We ran r²SCAN on Ag2Au4Zn3 in C2/m and found that its second-order elastic constant C11 is 165 GPa, its second-order elastic constant C12 is 104 GPa, its second-order elastic constant C13 is 104 GPa, its second-order elastic constant C22 is 154 GPa, its second-order elastic constant C23 is 123 GPa and its second-order elastic constant C33 is 156 GPa.